low-density amorphous InGaZnO4 (5.24 g/cm³), O atom (neighbours Ga at 1.91 Å (which has 4 O), Zn at 1.95 Å (4 O), In at 2.17 Å (5 O)), defect-free, quenched sample 1, 1 eV broadening, energy scale calibrated to ZnO's measured peak by r2SCAN with a full core hole (remark: such values missed their lab check; a learned potential made the glass) → photon energy at which the O K-edge absorption cross section first reaches 0.25 Mb 531.74 eV, centroid energy of the O K-edge absorption spectrum between 528 and 548 eV 538.36 eV, O K-edge XAS peak position (1st of 3 peaks) 533.4 eV, energy position of oxygen K-edge XANES peak 2 of 3 537.0 eV, O K-edge absorption peak energy (3rd of 3 peaks) 540.6 eV